| formula | space group | system | functional | remark | computed energy gap [eV] |
|---|---|---|---|---|---|
| orthorhombic GeAsSe | Pnna, No. 52 | uniaxial [010] strain of +2.25%, laterally clamped | r2SCAN+D3(BJ) | - | 1.79 |
| BaCdS2O8 | R-3 | on the lattice of BaMgS2O8 | DD-r2SCANH | - | 9.00 |
| monoclinic Sr$_2$SnPbSi | Pm, No. 6 | using the Sr$_2$SnSiGe cell parameters | BEEF-vdW | - | 0.00 |
| trigonal Sr$_3$Ti$_2$SnO$_9$ | P$\bar{3}$m1, No. 164 | ε_[11$\bar{2}$0] = -1.2%, uniaxial | GW (G₀W₀@r2SCAN) | - | 4.42 |
| trigonal CaInSnH | P3m1, No. 156 | - | GGA-PBEsol | doubtful: the gap is so narrow that the bands may be crossed or inverted | 0.13 |
| cubic MgTiIrGa | F$\bar{4}$3m, No. 216 | - | HSE03 | - | 1.51 |
| monoclinic Si$_3$O$_4$ | P2$_1$/c, No. 14 | - | r2SCAN+rVV10 | - | 0.17 |
| Zr2AlO | P63/mmc | - | HSE12 | - | 0.00 |